Calculated properties

SevenNet-l3i5 (machine-learned potential) gives the point defect Sb_{Te} (5-fold site) in a sheet of SnGeTe2 (substitution level 1/18) an energy of substitution of 0.63 eV. r²SCAN gives the point defect Ag_{Rh} in L12 VRh3 (substitution level 1/24) an energy of substitution of 1.61 eV.